B at an Ti site in a-Ti35Al15N50, mean value over the sites sampled / PBEsol on r²SCAN geometries (remark: not checked against measurements; a learned potential made the glass; some hops differ from the host atom's; only 2 sites gave a value; sites were chosen for an easy hop of the host's atom) / energy gained on bringing a Ti vacancy from far away to a neighbouring site: 0.44 eV
La at an Ti site in a-Ti35Al15N50, mean value over the sites sampled / DFT-r2SCAN (remark: not checked against measurements; a learned potential made the glass; only 1 site gave a value; sites were chosen for an easy hop of the host's atom) / energy gained on bringing a Ti vacancy from far away to a neighbouring site: 1.96 eV / vacancy-mediated migration barrier into an adjacent Ti vacancy: 0.41 eV
Ag at an Ti site in a-Ti42Si8N50, mean value over the sites sampled / DFT-r2SCAN (remark: not checked against measurements; a learned potential made the glass; only 2 sites gave a value; sites were chosen for an easy hop of the host's atom) / energy gained on bringing a Ti vacancy from far away to a neighbouring site: -0.33 eV
Re at an Ti site in a-Ti42Si8N50, mean value over the sites sampled / PBEsol on r²SCAN geometries (remark: not checked against measurements; a learned potential made the glass; sites were chosen for an easy hop of the host's atom) / energy gained on bringing a Ti vacancy from far away to a neighbouring site: 0.31 eV
Pt at an Ti site in a-Ru50Ti50, mean value over the sites sampled / DFT-r2SCAN (remark: not checked against measurements; a learned potential made the glass; only 1 site gave a value; sites were chosen for an easy hop of the host's atom) / energy gained on bringing a Ti vacancy from far away to a neighbouring site: 0.16 eV / vacancy-mediated migration barrier into an adjacent Ti vacancy: 1.20 eV
Pt on Ti's site in amorphous Ti35Al15N50, mean over sites / PBEsol on r²SCAN geometries (remark: not checked against measurements; a learned potential made the glass; some hops differ from the host atom's; only 1 site gave a value; sites were chosen for an easy hop of the host's atom) / energy gained on bringing a Ti vacancy from far away to a neighbouring site: -0.32 eV / activation energy of the vacancy hop relative to that of Ti itself (difference in barriers minus vacancy binding): 0.46 eV